{"compound": "ZrSe3(001) with a Pt2Si(101) overlayer", "method": "r2SCAN+rVV10 with HSE06 band edges", "remark": "this method failed a lab check: a barrier's change between two metals on one substrate", "electron barrier [eV]": 0.31, "hole barrier [eV]": 0.64}
{"compound": "Ru3Be on top of amorphous Al2O3", "method": "r²SCAN", "remark": "a learned potential made the glass", "work function of the parted electrode [eV]": 4.493, "unrelaxed work of separation [J/m²]": 1.938}
{"compound": "CuInSe2(103) covered by CuGaTe2(103), coincidence cell 2", "method": "HSE", "remark": "not checked against measurements", "valence offset (film less substrate) [eV]": 0.47, "conduction offset (film less substrate) [eV]": 0.94}
{"compound": "Fe(111) on InSe(0001) (P6_3/mmc)", "method": "r2SCAN+rVV10", "remark": "this method failed a lab check: work of separation", "work of separation [J/m²]": 1.15}
{"compound": "Cu3AsS4(110) with a ZrH2(101) overlayer", "method": "r2SCAN+rVV10 with HSE06 band edges", "remark": "this method failed a lab check: a barrier's change between two metals on one substrate", "electron barrier [eV]": 0.40, "hole barrier [eV]": 0.57}
{"compound": "Pt(110) on InSb(110)", "method": "r2SCAN+rVV10", "remark": "this method failed a lab check: work of separation", "work of separation [J/m²]": 2.77}
{"compound": "AlAs(111)A covered by AlP(111)B, coincidence cell 3", "method": "r2SCAN+rVV10", "remark": "not checked against measurements", "valence offset (film less substrate) [eV]": -0.64, "conduction offset (film less substrate) [eV]": -0.43}
{"compound": "GaS(0001) on Te3SeO8(001)", "method": "r2SCAN+rVV10", "work of separation [J/m²]": 0.19, "shortest distance across [Å]": 3.21, "interface dipole [eV]": 0.01}
{"compound": "I4/mmm NbGa3(001) on I-42d MgGeAs2(001)", "method": "r2SCAN+rVV10", "shortest distance across [Å]": 2.49, "interface dipole [eV]": -0.45}
{"compound": "HoRh(110) on PdCoO2(01-12)", "method": "r2SCAN+rVV10", "work of separation [J/m²]": 3.01, "shortest distance across [Å]": 2.17, "contact potential [eV]": -1.39}
{"compound": "Ni2Si/CdS(000-1) contact", "method": "r2SCAN with HSE06 band edges", "remark": "this method failed a lab check: a barrier's change between two contacts on one III–V crystal; this method failed a lab check: a barrier's change between two nitrides or other such compounds on Si or Ge", "electron barrier [eV]": 0.57, "hole barrier [eV]": 1.60}
{"compound": "Ni3Sn4/ZnO(0001) contact", "method": "r²SCAN", "interface energy [J/m²]": 1.00}
{"compound": "Pnma TiB(001) on F-43m ThNiSn(110)", "method": "r2SCAN+rVV10", "remark": "this method failed a lab check: work of separation", "work of separation [J/m²]": 2.97}
{"compound": "single-layer InSe contacted by 1T-TaS2", "method": "r2SCAN+rVV10", "unrelaxed work of separation [J/m²]": 0.253, "spacing [Å]": 3.292, "work function of the contact [eV]": 5.196, "change of vacuum level on adding the sheet [eV]": -0.082}
{"compound": "Lu2O3(110) covered by TiS2(0001)", "method": "r2SCAN+rVV10 with HSE06 band edges", "valence offset (film less substrate) [eV]": 0.71, "conduction offset (film less substrate) [eV]": -4.39}
{"compound": "hexagonal MoS2(0001) with a TiC(100) overlayer", "method": "r2SCAN+rVV10 with HSE06 band edges", "remark": "this method failed a lab check: a barrier's change between two metals on one substrate", "electron barrier [eV]": 0.43, "hole barrier [eV]": 1.02}
{"compound": "AgTa0.5Nb0.5O3/PbTiO3 heterostructure on PrScO3(001)", "method": "a dielectric-dependent hybrid+SOC", "hole barrier from the first layer into the second [eV]": -0.434, "calculated first layer's gap [eV]": 2.628, "calculated second layer's gap [eV]": 2.304}
{"compound": "NbPt2 on 3C-SiC(110)", "method": "r²SCAN", "interface energy [J/m²]": 1.83}
{"compound": "I4/mmm Bi2O2Se(103) on Cmc21 Sr2Nb2O7(010)", "method": "r2SCAN+rVV10", "work of separation [J/m²]": 0.58, "shortest distance across [Å]": 2.42, "interface dipole [eV]": 0.17}
{"compound": "film of Rh(001) on TiO2(110) (rutile type)", "method": "r2SCAN+rVV10", "spacing [Å]": 1.72}
{"compound": "Nb3Se4(10-10) on Pd2B(010)", "method": "r2SCAN+rVV10", "work of separation [J/m²]": 1.46, "shortest distance across [Å]": 2.45, "contact potential [eV]": -1.03}
{"compound": "PtSi/CdS(0001) contact", "method": "r²SCAN", "interface energy [J/m²]": 0.88}
{"compound": "monolayer WSSe (Se side down) on Cu(111)", "method": "r2SCAN+rVV10 with HSE06 band edges", "remark": "this method failed a lab check: a barrier's change between two contacts, against spectra", "electron barrier [eV]": 0.763, "hole barrier [eV]": 1.167}
{"compound": "Ru2Si/Si(110) contact, with interfacial Y", "method": "r²SCAN", "interface energy [J/m²]": -0.76}